DFT results

We ran DFT-r2SCAN on a P_{O} center (site 2 of 3) in Au3ScO6 in P-1 (8.33% P doping) and found that its total spin magnetic moment of the cell is 1 μB and its largest local spin magnetic moment μ_spin is 0.426 μB.
When a Pb_{In} center in Zr2MnIn2S6 in C2/m (substitution level 1/6) is calculated with MACE-MPA-0 (machine-learned potential) (remark: not the ground state), the ΔE_sub is 0.3 eV.
When the (010) surface of TlMnCl3 in Pnma (3.8 Å film) is calculated with DFT-PBEsol, the EA is 3.8 eV.
When a neutral V_{P} center in NiCs2P2S6 in P21/c (supercell of 44 atoms) is calculated with DFT-r2SCAN (remark: doubtful), the computed maximum gap around the Fermi energy is 0.591 eV.
When a neutral V_{Li} center in LuLiTe2 in P-3m1 (supercell of 36 atoms) is calculated with DFT-HSE06, the computed maximum gap around the Fermi energy is 1.681 eV and the computed occupied-unoccupied gap is 0.000 eV.
When a Ge_{Al} center in AlCu2Ni in P4/mmm (substitution level 1/8) is calculated with r2SCAN+SOC, the electronic DOS in a window of about ±0.4 eV centered on the Fermi energy is 0.418 states/eV per atom.
We ran DFT-HSE06 on a Sr_{Ca} center in PbCl2-type CaF2 (substitution level 1/8) and found that its computed maximum gap around the Fermi energy is 9.685 eV and its computed occupied-unoccupied gap is 9.685 eV. When undoped CaF2 (Fm-3m) is measured, the band gap is 12.5 eV.
We ran SevenNet-l3i5 (machine-learned potential) on TlKCl2 in R3m and found that its elastic tensor component C44 is 6.53 GPa, its polycrystalline Poisson's ratio ν (Hill average) is 0.345, its longitudinal sound velocity v_l (polycrystalline) is 2.547 km/s, its polycrystalline transverse sound velocity is 1.239 km/s and its Debye temperature (elastic) is 128.3 K.